* MnTiMoO6 (space group P42nm): r2SCAN+U electron band mass 1.30 m_e
* Sr3CoO5 (strontium cobalt oxide) (space group I4/mcm, no. 140): r2SCAN+U antiferromagnetic ordering temperature 29 K, mean-field ordering temperature 41 K, Curie–Weiss temperature 13 K, magnon bandwidth W 6.7 meV, maximum magnon velocity v_max 1.2 km/s